| Compound | Space group | Method | States at Fermi level with spin-orbit coupling [per eV per atom] |
|---|---|---|---|
| La2ZrPt4Ge3 | P-4m2 | r²SCAN | 0.62 |
| PtAu8 | I4/mmm | r²SCAN | 0.28 |
| Ag3Au4Pd2 | C2/m | r²SCAN | 0.27 |
| Sr2Au4GaSi3 | P-4m2 | r²SCAN | 0.36 |